reaction chd* → cyclo[CH2CHCHCHCHCH]* + H* on Ir(111) precovered with 1.9 (Cp) per nm², 1.61 nm² cell, chd: 1,3-cyclohexadiene by r²SCAN+rVV10//rev-vdW-DF2 (remark: the same calculation in rev-vdW-DF2 missed its lab check on clean surfaces' barriers; the layer has a lower arrangement that the search missed) -> forward activation barrier from the adsorbed reactant 0.56 eV
RhCl(PF₃)₂* → RhCl(PF₃)* + PF₃* on Rh(111) precovered with 12.7 H atoms/nm², supercell area of 1.57 nm² by optB88-vdW//rev-vdW-DF2 (remark: the same calculation in rev-vdW-DF2 missed its lab check on clean surfaces' barriers; the barrier may be too high, as the path starts above the reactants' lowest state) -> forward activation barrier from the adsorbed reactant 0.67 eV, transition-state level on the energy profile, with the gas-phase reactant as zero -2.36 eV, ΔE_TS relative to the clean surface (gas-phase reference for both) 0.90 eV